WC gives Fe3Ni4Pd in Cmmm a magnetic moment per atom of 1.39 μ_B/atom.

LDA+SOC predicts that CeCu2In in Fm-3m has a magnetic moment per atom of 0.01 μ_B/atom.